Calculated properties

Formula	Space group	System	Method	Remark	Result
α-quartz SiO2(0001) with 9.7 geminal silanols per nm²	-	etch step (*O)SiF3 + PF3(g) → *OPF2 + SiF4(g) (PF3 breaking the last Si-O back bond; once the site has reacted with 1 HF), 1.44 nm² cell	r2SCAN+rVV10	-	ZPE(TS) − ZPE(adsorbed reactant) 0.00 eV; vibrational zero-point correction to the saddle-point energy relative to the infinitely separated reactants 0.02 eV; zero-point energy term in the adsorption energy of the pre-reaction complex 0.02 eV; ΔZPE of reaction (isolated reactants to isolated products) 0.00 eV
gas-phase dissociative ionization e⁻ + GaMe2(NMe3) → GaMe2 + NMe3⁺ + 2 e⁻	-	-	CCSD(T)//ωB97X-D3(BJ)	not checked against measurements	reaction threshold energy from thermochemistry at 0 K 8.68 eV
non-polar orthorhombic Hf0.5Zr0.5O2 (space group Pbcn) co-doped with 9.38 cat.% Sc and 9.38 cat.% V	-	zero pressure, one Hf13Zr13Sc3V3O64 SQS	HSE06 on r2SCAN+rVV10 geometries	not checked against measurements	energy relative to the polar o-phase (Pca2_1) -12.1 meV per formula unit
bare (10-10) face of GaN	-	Cl atom (bonded to Ga of the surface) of reacted AlCl3 (split into AlCl2 (on Ga and N) and Cl (on Ga)), at a coverage of 1.01/nm²	HSE06 ΔSCF on r2SCAN+rVV10 geometries	its lab check passed, but had no case like this; other products may be lower	Cl 2p3/2 core ionization energy (relative to the vacuum level of the surface with no adsorbate, calibrated using one experimental peak) 202.98 eV
amorphous In-Ga-Zn oxide (In:Ga:Zn = 3:2:1)	-	In atom (bonded to 5 O at 2.06 to 2.25 Å), defect-free, quenched sample 5	LAK on r2SCAN geometries	such values missed their lab check, which had only other elements; a learned potential made the glass	¹¹⁵In nuclear quadrupole coupling constant (C_Q) 271 MHz
MoSi2(10-11) surface reaction SiF2I2* → SiF2I* + I* (hexagonal crystal structure, Si-terminated slab)	-	-	harmonic transition-state theory on RPBE//rev-vdW-DF2	the surface itself rearranges	common logarithm of the rate constant of the back reaction in s⁻¹ per site, at 300 °C and unit coverages 0.1
an extra Co atom in amorphous SiOₓ with x = 1.5	-	charge 0, mean over cells' lowest sites	r²SCAN	this method missed its lab check; the glass is a bond-switching model	shortest Co–X distance (X = any atom) 2.13 Å
non-crystalline In–Ga–Zn oxide with [In]:[Ga]:[Zn] = 2:1:3	-	O atom (bonded to 2 In and 2 Zn; 3.42 Å from the defect) at interstitial H (charge -1; as a hydroxyl; nearest metals Zn at 2.5 Å, In at 2.7 Å, Zn at 2.7 Å, Zn at 2.8 Å and In at 3.1 Å)	r²SCAN	such values missed their lab check; a learned potential made the glass; metals trap two of the electrons, and in HSE06 such forms are almost never as stable as charge +1; includes a lasting rearrangement of the glass	¹⁷O quadrupole coupling C_Q (eQV_zz/h) -3.61 MHz; EFG asymmetry parameter η 0.52
thermal ALD of Ni2Al3 on Al-terminated Ni2Al3(10-11) from Ni(dmap)2, then Al(CH3)2Cl, then H2	-	doses: 10 Pa for 2 s then 100 Pa for 10 s then 100 Pa for 10 s, with 5 s purges, dmap: 1-dimethylamino-2-propoxide	a mean-field microkinetic model on RPBE//rev-vdW-DF2 (worse than guessing on published processes)	this model missed its lab check; growth from the precursor alone may be false; the precursor already loosens a ligand as it lands; the model has no sink for the precursor's carbon, so any that stays limits growth; saturation is unsure, as dense layers rebuild the surface; unlimited, CVD-like growth from an endless supply of gas, off the film's composition, with solid C favoured; the co-reactant alone keeps depositing its own metal	net Al GPC at 400 °C 79 atoms/nm²; net Ni GPC at 400 °C 1.4 atoms/nm²
hafnon (hafnium silicate)	-	F-Al pair (F_O–Al_Si), charge -1, spin 1/2, about Cs symmetry, nucleus: F with 1 Al at 1.74 Å and 2 Hf at 2.23 to 2.35 Å, part of the defect, 2.23 Å from the atom with the most spin	DD-PBE0 on HSE06 geometries	this charge is never the stable one	isotropic part of the fluorine-19 hyperfine coupling -11.3 MHz; anisotropic ¹⁹F hyperfine constant b (A∥ = a + 2b) 22.1 MHz; N↑ − N↓ in the atom's Voronoi cell 0.047 electrons
reaction Ru(Me-amd)2(CO)2* → Ru(Me-amd)2(CO)* + CO* on Ru(10-15) precovered with 5.9 NH per nm²	-	1.69 nm² cell, Me-amd: N,N'-dimethylacetamidinate	r2SCAN+rVV10//rev-vdW-DF2	the same calculation in rev-vdW-DF2 missed its lab check on clean surfaces' barriers; the layer rearranges into a higher form than its reference, and a lower one may exist; the search may have missed a lower arrangement of the layer	barrier height from the adsorbed reactant to the transition state 0.37 eV; TS energy shift, covered minus clean surface, gas-referenced 2.66 eV
F_N near the Al2O3/GaN(0001) interface	-	0.4 Å inside GaN from interface 1, Al2O3/GaN on the (0001) Ga face	HISS	one site in one model; shallow levels aren't counted; includes a wider rearrangement of the stack	lowest-energy charge state with the Fermi level at the GaN valence band edge 2 e; stable charge state for the Fermi level at the GaN conduction band minimum -2 e
wurtzite aluminum nitride	-	vacancy-Zr pair (Vac_Al–Zr_Al), charge -1, spin 1/2, about C1 symmetry, nucleus: N with 4 Al at 1.89 to 1.90 Å, 2.89 Å from the atom with the most spin, the lower in isotropic coupling's size of 2 such	PBEsol on HSE06 geometries	-	a_iso(¹⁴N) 2.83 MHz; ¹⁴N anisotropic hyperfine constant b (A∥ = a + 2b) 2.02 MHz; quadrupolar coupling constant CQ for nitrogen-14 -0.05 MHz; N↑ − N↓ in the atom's Voronoi cell 0.037 electrons
CH3 adsorbed on the Co/Si-terminated (100) surface of CoSi at an acetylacetonate precoverage of 2.6 nm⁻²	-	1.56 nm² cell, acac: acetylacetonate	optB88-vdW//rev-vdW-DF2	the same calculation in rev-vdW-DF2 missed its lab check on clean surfaces; the clean surface's cell may differ in width	adsorption energy difference from the bare surface (positive if weaker) 0.65 eV
monoclinic ZrO2	P21/c	C on O's site next to Ca on Zr's site, charge -1, spin 1/2, on the O site with 3 Zr at a mean 2.09 Å, about C1 symmetry	DD-PBE0 on HSE06 geometries	-	spin population summed over all C atoms 0.69 electrons; spin population summed over all Ca atoms 0.00 electrons; spin population summed over all O atoms 0.22 electrons; spin population summed over all Zr atoms 0.09 electrons
ZnSe (F-43m) with P replacing 3.12% of the Se atoms (6.9×10²⁰ cm⁻³)	-	non-SOC calculation, ordered array of neutral impurities, host at its undoped r2SCAN lattice constants	TASK on r2SCAN geometries	not checked against measurements	EV − EF (undoped host with the same number of holes in jellium) 0.145 eV
dissociation step *CC(O)CHC(O)O → *OC(O)CHCO + *C on the (100) facet of Rh	-	-	optB88-vdW//rev-vdW-DF2	the same calculation in rev-vdW-DF2 missed its lab check	barrier height from the adsorbed reactant to the transition state 0.95 eV
amorphous Ga-Zn oxide (Ga:Zn = 5:1)	-	O atom (bonded to 4 Ga; to 3 Ga without the defect; 2.53 Å from the defect) at an O vacancy with one H 2.4 Å away (charge -1; as H on metal; the missing O was bonded to 3 Ga; the metals nearest to the vacant site are Ga at 1.5 Å, Ga at 1.7 Å, Ga at 2.1 Å, Ga at 3.1 Å and Zn at 3.4 Å)	HSE06 on r2SCAN geometries	such values missed their lab check; a learned potential made the glass; metals trap two of the electrons	¹⁷O quadrupole coupling C_Q (eQV_zz/h) 1.70 MHz
underdense amorphous InGaZnO4 of density 5.53 g/cm³	-	Ga atom (bonded to 4 O; 3.96 Å from the defect) at an O vacancy holding two H (charge 0; as two H on metals; the missing O was bonded to 3 In and 1 Ga; nearest metals Ga at 1.9 Å, In at 2.3 Å, In at 2.4 Å, In at 2.8 Å and Zn at 3.3 Å)	LAK on r2SCAN geometries	such values missed their lab check; a learned potential made the glass; includes a lasting rearrangement of the glass	quadrupole interaction constant C_Q of the ⁷¹Ga nucleus 10.9 MHz
In-Ga-O in the amorphous phase (In:Ga at. ratio 1:2)	-	O atom (bonded to 3 Ga; 3.78 Å from the defect) at an O vacancy holding one H (charge -1; as H on metal; the missing O was bonded to 3 Ga; nearest metals Ga at 1.6 Å, In at 2.2 Å, Ga at 2.3 Å, Ga at 2.9 Å and Ga at 3.4 Å)	HSE06 on r2SCAN geometries	such values missed their lab check; a learned potential made the glass; metals trap two of the electrons, and in HSE06 such forms are almost never as stable as charge +1	¹⁷O quadrupole coupling C_Q (eQV_zz/h) 6.02 MHz
second transition state in the aqueous cleavage of the Ge-O bond of Ge(GeH3)(OH)2-OGeH3 (a cluster model of germanium's native oxide) by water	-	3 further explicit waters, in pure water, associative path; at this point: Ge-O breaks	B3LYP-D4/C-PCM	-	Ge–O distance to the leaving group 2.657 Å; magnitude of the unstable-mode frequency 88 cm-1
oxygen vacancy with an added nitrogen atom near the interface of amorphous Al2O3 deposited on β-Ga2O3(-201)	-	in the amorphous Al2O3, 0.7 Å away from interface 2	HSE	one site in one model; this method missed its lab check	one third of the trace of the 14N hyperfine tensor A, atom with the most spin, charge state +4 51.6 MHz
ferroelectric orthorhombic hafnium oxide	-	La-C pair (La_Hf–C_O), charge 0, spin 1/2, on the O site with 4 Hf at a mean 2.18 Å, about C1 symmetry, nucleus: Hf with 6 O at 1.99 to 2.30 Å and 1 C at 2.17 Å, 2.17 Å from the atom with the most spin	r2SCAN on HSE06 geometries	the electron may be partly the host's own	N↑ − N↓ in the atom's Voronoi cell 0.021 electrons
Mo(NH2)2Cl3 + NH3 → Mo(NH2)3Cl2 + HCl (gas-phase protonolysis)	-	-	transition-state theory with Eckart tunneling on r2SCAN-D4//ωB97X-D3(BJ)	the same calculation in ωB97M-V missed its lab check on rates	log10(k∞/cm³ molecule⁻¹ s⁻¹) at 100 °C -14.7; log10(k∞/cm³ molecule⁻¹ s⁻¹) at 200 °C -14.0; log10(k∞/cm³ molecule⁻¹ s⁻¹) at 300 °C -13.9; log10(k∞/cm³ molecule⁻¹ s⁻¹) at 400 °C -13.8
amorphous In-Ga oxide (In:Ga = 2:1)	-	O atom (bonded to 2 In and 1 Ga; 1.98 Å from the defect) at interstitial H (charge +1; as a hydroxyl; nearest metals In at 2.5 Å, In at 2.7 Å, Ga at 2.7 Å, In at 2.7 Å and In at 2.9 Å)	r²SCAN	not checked against measurements; a learned potential made the glass; without the cell's charged background, about 0.2 eV higher per unit of positive charge; with the core hole its sign may differ	initial-state O 1s core-level shift (CLS) from the mean O binding energy in the defect-free film -0.28 eV; initial-state O 1s core-level binding energy shift relative to the same atom in the defect-free structure 0.39 eV
ScN model cluster ScF2(H2O)-NHSc(OH)2(H2O) at the second transition state of its scandium–nitrogen bond scission by HCl in aqueous medium	-	3 further explicit waters, etchant at 1 mol/L, its parts already together, a path on which the metal first binds the new group; at this point: Sc-N breaks and H transfer	B3LYP-D4/C-PCM	-	Sc–N distance to the leaving group 2.862 Å; magnitude of the unstable-mode frequency 179 cm-1
Mo (molybdenum)	Im-3m	H_i–P_Mo defect pair, 108 atoms in the defect-free supercell	RPBE on rescaled r2SCAN geometries	not checked against measurements	binding energy (most stable structure identified, positive for attraction and negative for repulsion) 0.063 eV
H interstitial near the GeO2–Ge(001) interface	-	0.3 Å inside a-GeO2 from interface 1, coordinated by 1 O (q = +1) or 1 Ge (q = -1)	HSE	one site in one model; includes a wider rearrangement of the stack; this method missed its lab check	(+1/-1) charge transition level above the Ge VBM 0.56 eV; thermodynamic transition level (+1/-1), energy below the conduction band minimum of Ge 0.11 eV; ε(+1/-1) − E_VBM, a-GeO2 4.10 eV; Ec − E(+1/-1), amorphous GeO2 1.08 eV
SiBr3N(CH3)2/ZrSi2(021) (c < a < b setting, Si-terminated)	-	-	detailed balance with unit sticking on optB88-vdW//rev-vdW-DF2	the same calculation in rev-vdW-DF2 missed its lab check on binding energies	log10(k_des/s⁻¹) at 200 °C 9.2; log10(k_des/s⁻¹) at 300 °C 10.7; log10(k_des/s⁻¹) at 400 °C 11.7
hydroxylated (0001) surface of α-Al2O3 at a bridging OH coverage of 15.3 nm⁻²	-	band of the O-H stretch of hydrogen-bonded OH bonded to two Al (one mode per cell) at the reacting site before the step O-H* + Si(nPr)Cl3 → O-Si(nPr)Cl2* + HCl, lateral cell size 1.4 nm²	GGA-PBEsol	such values missed their lab check in r2SCAN+rVV10	harmonic normal-mode frequency 3403 cm-1
single Pt adatom at a close-packed step on the Ag(100) surface	-	-	transition-state theory on PBEsol with r2SCAN+rVV10's prefactor	the same calculation in r2SCAN+rVV10 missed its lab check on barriers; the adatom is metastable, as it's lower once it enters or rearranges the surface	single-path rate of adatom descent at the step via the hopping mechanism at 25 °C 5.4e-14 s⁻¹; single-path rate of adatom descent at the step via the hopping mechanism at 100 °C 7.7e-09 s⁻¹; single-path rate of adatom descent at the step via the hopping mechanism at 250 °C 0.0057 s⁻¹; single-path rate of adatom descent at the step via the hopping mechanism at 400 °C 10 s⁻¹
4H-silicon carbide	-	interstitial F paired with vanadium incorporated on the Si sublattice, 4H polytype, charge -1, spin 1/2, on the hexagonal site of Si, about Cs symmetry, nucleus: Si with 4 C at 1.89 to 1.91 Å, 3.11 Å from the atom with the most spin, mean of 2 alike	HSE	a mean over unlike nuclei or directions; the isotropic part lacks core polarization	²⁹Si isotropic hyperfine coupling constant -7.19 MHz; ²⁹Si anisotropic hyperfine parameter b (with A∥ = a + 2b) -0.81 MHz